Q: What does PBE0-D3(BJ) give for the gas-phase reaction LaCp2(OiPr) → LaCp2 + OiPr?
A: The interatomic distance from lanthanum to the oxygen atom of the leaving ligand in the reactant is 2.128 Å, the total WMBO to the leaving ligand is 1.06, the relaxed bond force constant k_relaxed for the bond that dissociates is 242 N/m, the q_Bader(leaving ligand) in the reactant is -0.70 e and the De (frozen fragment geometries) is 475 kJ/mol.

Task: estimate the rev-vdW-DF2//r2SCAN+rVV10 result for the reaction O-H* + SiH3(NiPr2) → O-SiH3* + HNiPr2 (first ligand exchange) on a-SiO₂ with 4.1 OH/nm² (cell cross-section 1.45 nm² parallel to the surface) (remark: not checked against measurements; one patch of a glass that a learned potential made; the reference surface relaxed to a lower form).
Answer: adsorption energy before reaction (negative if bound) -1.06 eV, energy change on going from the separated reactants to the separated products -0.66 eV, overall reaction energy at the best site found, separated reactants to separated products -0.79 eV, reaction energy from separated reactants to adsorbed products, before desorption -1.09 eV and desorption energy of the gaseous product 0.43 eV

Task: estimate the r2SCAN meta-GGA result for interstitial H near the Si₀.₅Ge₀.₅/Si(001) heterointerface, Si₀.₅Ge₀.₅ coherent with the Si substrate (4.1 Å on the Si side of interface 1, coordinated by 2 Si at charge +1 and by 1 Si at charge -1) (remark: one site in one model; a metastable level in HSE06; the same calculation in HSE06 missed its lab check).
Answer: (+1/0) charge transition level above the VBM of Si₀.₅Ge₀.₅ 0.13 eV and (0/-1) charge transition level above the VBM of Si₀.₅Ge₀.₅ 0.02 eV

Task: estimate the r2SCAN+rVV10 result for a 5-atom Ta cluster on Ru(0001) (lowest form found, unreacted with the surface) (remark: this method missed its lab check).
Answer: −E_form per atom of the adsorbed cluster, relative to isolated adatoms (positive = stable) -0.11 eV, energy cost of splitting off one atom as an isolated adatom -0.09 eV, energy per atom relative to the bulk metal 0.37 eV, cluster binding energy per atom with respect to atoms in vacuum (> 0 if bound) 7.94 eV and energy required to break up into separate 3- and 2-atom clusters on the surface -0.09 eV

Q: What does ωB97M-V//ωB97X-D3(BJ) give for gaseous Ga(allyl)Me (name: (allyl)(methyl)gallium)?
A: The Ga 4p weight in the excess-electron MO of the relaxed anion is 32 %, the C 2p weight in the excess-electron MO of the relaxed anion is 28 %, the Ga 4s weight in the excess-electron MO of the relaxed anion is 28 %, the weight of the relaxed anion's excess-electron orbital outside the span of the occupied free-atom shells is 5 % and the r.m.s. radius of the attached electron's orbital in the geometry-optimised anion is 2.2 Å.

Q: What does LAK on r2SCAN geometries give for a Ga atom (neighbours O at 1.80, 1.83, 1.87 and 1.96 Å; nearest metal Ga at 2.96 Å; 2.59 Å from the defect) at interstitial H (charge 0; as H on metal; nearest metals Zn at 1.6 Å, Ga at 2.6 Å, Zn at 3.2 Å, Ga at 3.4 Å and In at 3.4 Å) in amorphous oxide with a metal composition of In:Ga:Zn = 1:2:1 (remark: a learned potential made the glass; the structure isn't a minimum in HSE06; the isotropic part lacks core polarization; this form is never the stable one in HSE06)?
A: The isotropic hyperfine coupling a_iso of gallium-69 is -19.3 MHz, the principal value of A(⁶⁹Ga) with the smallest magnitude is -18.7 MHz, the principal value of A(⁶⁹Ga) with the second-largest magnitude is -19.2 MHz and the largest-magnitude principal value of the ⁶⁹Ga hyperfine tensor is -19.9 MHz.

Q: What does r2SCAN+rVV10 give for the etch step (*N)2(*NH)SiF + HCl(g) → (*N)2SiClF···*NH2 (HCl adding across the Si-N back bond (to *NH)) on β-Si₃N₄(0001) slab covered with 6.0 F/nm² and 6.0 NH/nm² (computational cell spanning 1.50 nm² in the surface plane)?
A: The interatomic distance between the newly bonded Si and Cl atoms in the product is 2.23 Å and the interatomic distance between the newly bonded N and H atoms in the product is 1.03 Å.

Q: What does HSE06 hybrid DFT give for the point defect Zn_Al in alpha-AlF₃ (#167) (atoms exchanged with reservoirs of the pure elements) (remark: a lower state may be missing; not checked against measurements)?
A: The energy of defect formation with the Fermi level at the gap centre is 5.77 eV, the equilibrium charge state for a mid-gap Fermi level is -1 e, the E_form at the VBM (q = +1) is 8.77 eV, the E_form at the VBM (q = 0) is 9.22 eV and the E_form at the VBM (q = -1) is 11.04 eV.